Computed values

Crystal, Space group, Functional, Calculated bandgap energy [eV]
LiTaO2, R3m, r2SCAN, 2.05
Pd14Ag4Hg16Cd15S10, P-4m2, HSE06, 0.00
Li2CaNiS3, R3m, HSE06, 2.82
Zr2Ta3W, "R-3m, rhombohedral", r2SCAN, 0.00
CaAg2WS4, Pca21, r2SCAN, 0.99
Ti4Mn, "R-3c, rhombohedral", r2SCAN, 0.00
MnCoIr2, "Pmma, orthorhombic", r2SCAN, 0.00
SrScCoRuAg, "Pm, monoclinic", r2SCAN, 0.00
AlNbIrTe5, "C2/m, monoclinic", r2SCAN+rVV10, 0.00
SrYO2, Pca21, r2SCAN+rVV10, 0.00
TiSnWO7, "P2_1, monoclinic", r2SCAN+rVV10, 2.88
Cd4O(OH)3Cl3, "C2/m, monoclinic", r2SCAN+rVV10, 0.97
YW4B, "P6/mmm, hexagonal", r2SCAN, 0.00
C2NF3, "R3m, rhombohedral", HSE06+D3, 9.13
W2FePd, "P4/nmm, tetragonal", r2SCAN, 0.00
Ba3MoS6, "P1, triclinic", r2SCAN, 1.11